First-principles data

Compound & Symmetry & Method & Result \\
\hline
GaSi2As & I-42d & DFT (r2SCAN) & magnetic moment 0.0 μB/atom \\
K2HfCl6 & Fm-3m & r2SCAN+rVV10 & electron effective mass 1.88 m_e \\